First-principles data

At the PBE+D3(BJ) level, a neutral H interstitial in sudovikovite (PtSe2) (under +1.5% of biaxial strain in the (0001) plane, 27-atom cell) shows a largest shift of a host atom of 0.465 Å.
At the GGA-PBEsol level, a neutral Hf self-interstitial in SrHfSb2Te2 (Pmm2, orthorhombic) (under -0.75% of biaxial strain in the (100) plane (on the ordered crystal's own axes), 24-atom cell) shows a largest shift of a host atom of 0.604 Å.
According to r²SCAN, a neutral H interstitial in Ge3Si5 (Amm2) (32-atom cell) has a largest shift of a host atom of 0.467 Å.
At the GGA-PBE level, a neutral Cu interstitial in delafossite CuInO2 (R-3m) (under -2% of biaxial strain in the (0001) plane, 28-atom cell) shows a largest shift of a host atom of 0.384 Å.